Calculated properties

Be₂MgS₅Zn₂ (R3m, rhombohedral); HSE; calculated largest Eg near the Fermi energy: 3.970 eV; calculated E_gap (HOMO-LUMO): 3.970 eV
Cu₂MoPt₉ (P4/mmm, tetragonal), neutral vacant Pt site (Va_Pt) (site 1 of 4), 48-atom cell; r²SCAN; average outward relaxation of the first-neighbor shell around the defect: -0.074 angstrom; maximum host-atom displacement Δr_max: 0.099 angstrom
Au2AgCuIn (R3m); r²SCAN; D(E) averaged from about 0.2 eV below to about 0.2 eV above EF: 0.284 states/eV per atom
MnTa (110) surface (Pm3̄m, cubic), 6.4 Å film; r²SCAN+rVV10; magnetic moment: 0.61 μ_B/atom
NbRu₆Ta₂Ti₃ (P3̄m1, trigonal); HSE; D(E) averaged from about 0.4 eV below to about 0.4 eV above EF: 0.723 states/eV per atom
Ga₂Hf₅Ir (Fmmm, orthorhombic), neutral Xe in an interstitial position (Xeᵢ), 32-atom cell, from the pure elements; r²SCAN; formation energy: 7.96 eV
AcAsAuH (P3m1, trigonal), substitutional Mg on the Au site (Mg_Au), 1 in 8; MS0 (remark: doubtful: it includes the strain energy of another functional's geometry); substitutional energy: -0.03 eV
KAs (P212121), (001) surface, 17.3 Å film; HISS; calculated VBM–CBM gap: 1.47 eV
Au₇Bi (Fm3̄m, cubic), substitutional Sn on the Bi site (Sn_Bi), 1 in 4; OFR2; D(E) averaged from about 0.4 eV below to about 0.4 eV above EF: 0.338 states/eV per atom
silver sulfite (001) surface (P2₁/c, monoclinic), 9.4 Å film; GGA-PBEsol; calculated min. direct gap: 3.039 eV [experiment: bulk Ag2SO3 (P21/c): optical gap = 3.31 eV (powder, UV-vis diffuse reflectance)]
Ga₂TiZr₂ (P4/mbm, tetragonal); DFT-LDA; D(E) averaged from about 0.4 eV below to about 0.4 eV above EF: 1.097 states/eV per atom; spin polarization near the Fermi level: 0.56 %; maximum local spin moment: 0.669 Bohr magnetons
CaO₅V₂ (P2₁/m, monoclinic), substitutional Se on the O site (Se_O) (next to 3 V), 1 in 20; MS-B86bl (remark: doubtful: it includes the strain energy of another functional's geometry); substitutional energy: 4.53 eV